First-principles data

compound  symmetry  functional  result
calcite-type gallium orthoborate  R3̄c  r2SCAN+rVV10  energy of formation -2.40 eV/atom
Co₇NiSi₈  R3  PET-OMat-S (machine-learned potential)  volume 10.9 Å³/atom